Al3PN2 in Cmc21 | MACE-MPA-0 (machine-learned potential) | min. optical phonon freq. at Γ (imag. as negative): 155.9 cm⁻¹
orthorhombic LiAuO in Fddd | r2SCAN | orientationally averaged effective hole mass (harmonic average): 0.402 m0
rhombohedral BiFeO3 (bismuth ferrite) in R3c, FM ordering | r2SCAN (remark: doubtful: it includes the strain energy of another functional's geometry) | ΔE_f: -1.40 eV per atom
orthorhombic Mg5ZnO6 in Cmmm, at 7.5 GPa | r2SCAN | average electron effective mass: 0.36 m0
orthorhombic K3PS2Se2 in Fmm2 | PET-OMAD-S (machine-learned potential) | ΔE_f: -0.93 eV per atom
orthorhombic Rb2PbO3 in Cmcm, ε_[100] = +0.8%, uniaxial | HSE06@PBE | calculated minimum direct band gap: 2.793 eV
α-sodium azide, at 6 GPa | GW (G0W0@PBE) | calculated band gap: 7.79 eV
trigonal MgCdPI in P3m1 | PBE+D3(BJ) (remark: without LO-TO splitting) | highest Γ-point phonon frequency: 399 cm⁻¹
tetragonal LaHgAl3 in I4mm | r2SCAN | ΔE_f: -0.45 eV per atom
monoclinic gallium(III) sulfide, sheared by +4.5% between the [100] and [010] axes | PBE | strain-induced change in total energy: 2.838 meV per atom | shearing stress: 0.877 GPa
trigonal MgZn3O4 in P3m1 | PBE | theoretical density: 4.782 g/cm3 | average nearest-neighbor distance: 1.999 Å | unit-cell parameter a: 3.293 Å | c-axis length: 10.52 Å | average nearest-neighbor distance at the 4-coordinate Mg site: 1.989 Å
AuAgSc2 in Fm-3m | MACE-MPA-0 (machine-learned potential) | min. optical phonon freq. at Γ (imag. as negative): 41.10 cm⁻¹
rhombohedral GeTiO3 in R-3 | HSE06 | calculated minimum direct band gap: 2.513 eV
tetragonal AgAuRe2O8 in I-4 | PBE | average electron effective mass: 0.83 m0
NaAgClI in R3m, at 2 GPa | r2SCANh | calculated minimum direct band gap: 3.201 eV
Sb in Pm-3m | PBE (remark: doubtful) | density of states N(E) averaged over approximately E_F ± 0.4 eV: 0.583 states/eV per atom